DFT results

crystal	space group	system	observed	functional	refractive index at 589 nm with excitons
Cs2SrMgBr6	Fm-3m, No. 225	-	-	G0W0+BSE	1.772
Ba4HfSnO8	Cmmm, No. 65	-	-	HSE06+BSE	2.125
boron arsenide	R-3m, No. 166	constrained to the BP lattice	unstrained BAs (zincblende, F-43m): refractive index 3.04 (at 908 nm)	HSE06+BSE	3.353
Mg3Zn2O5	I4/mmm, No. 139	strained +3.6% in shear between [001] and [100]	-	HSE06+BSE	1.926
cotunnite HfO2	Pnma	+2.4% biaxial strain in the (001) plane	unstrained HfO2 (phase not stated): refractive index 2.08 (at 600 nm, 298 K)	G0W0+BSE	2.364
Na3ClBr2	P-3m1, No. 164	at 0.5 GPa	-	HSE06+BSE	1.869
sinoite (disilicon dinitride oxide)	-	strained +3.38% in shear between [001] and [100]	unstrained Si2N2O (sinoite, Cmc21): refractive index 1.855 (at 589 nm, greatest principal value)	HSE06+BSE	1.922
barium zirconate	I4/mcm, No. 140	(001)-plane biaxial strain: +1.5%	-	HSE06+BSE	2.238
Sr6ZrO8	Fm-3m, No. 225	ε = +4.5% along [111], all other strain components zero	-	HSE06+BSE	1.975
strontium aluminate	C2, No. 5	(010)-plane biaxial strain: -1.5%	unstrained SrAl2O4 (P21): refractive index 1.663 (at 589 nm, greatest principal value)	HSE06+BSE	1.762
Ca2SSe	R-3m, No. 166	+0.75% strain applied along the [0001] axis	-	HSE06+BSE	2.490
Ga3AlN4	I-42m	-4.5% uniaxial strain along [001], other dimensions held	-	HSE06+BSE	2.300
ZnH4O2Br2	C2/m, No. 12	-	-	G0W0+BSE	1.835
BaSr3O4	Pm-3m	-	-	HSE06+BSE	2.013
Be2ZnCdS4	Pm, No. 6	-	-	HSE06+BSE	2.531
ZnGeTeO6	P312	-	-	HSE06+BSE	2.009